At the r2SCAN level, CaInO(BO3) (Pnma) shows a formation energy of -2.6 eV atom⁻¹.

According to r2SCAN, cubic BiMg2O4 (Fd-3m, no. 227) has a formation energy of -2.1 eV atom⁻¹.

At the r²SCAN+rVV10 level, orthorhombic HgSnS (Cmme, no. 67) shows a formation energy of -0.3 eV atom⁻¹.

At the r2SCAN level, rhombohedral NaZr2AsTe2 (R-3m, no. 166) shows a formation energy of -1.2 eV atom⁻¹.

According to r²SCAN+U, La4MgMo2O12 (P-1) has a formation energy of -3.1 eV atom⁻¹.

According to r2SCAN, orthorhombic SrCa3Ni (Pnma, no. 62) has a formation energy of 0.0 eV atom⁻¹.

At the PBEsol level, orthorhombic Sc3SiS2 (Immm, no. 71) shows a formation energy of -1.6 eV atom⁻¹.

According to r2SCAN, SrAg2SnS4 (I222) has a formation energy of -0.9 eV atom⁻¹.

At the r2SCAN level, orthorhombic CaRuO4 (Pbcn, no. 60) shows a formation energy of -1.8 eV atom⁻¹.

At the r²SCAN+U level, pyroxene SrMnGe2O6 shows a formation energy of -2.3 eV atom⁻¹.

According to r²SCAN+rVV10, tetragonal SrSbSe2F (P4/nmm, no. 129) has a formation energy of -1.9 eV atom⁻¹.

According to r²SCAN+rVV10, trigonal Sc3SbTe2 (P-3m1, no. 164) has a formation energy of -1.3 eV atom⁻¹.